Within DFT (PBEsol), ZrTa4C5 (C2/m) (ε_biax = +1.6% in the (001) plane) is found to have a volume of 11.5 A^3/atom. AsBiSe2Te (R3m) was studied in PBE+D3(BJ), where its volume equals 26.6 A^3/atom.